Task: estimate the r2SCAN+rVV10 result for CO on clean TiN(100) (molecular adsorption, coverage 0.86 nm⁻²) (remark: the program warned about an electronic state).
Answer: d_min(C_ads-Ti_surf) 2.14 Å and largest Δd(C-O) on adsorption 0.018 Å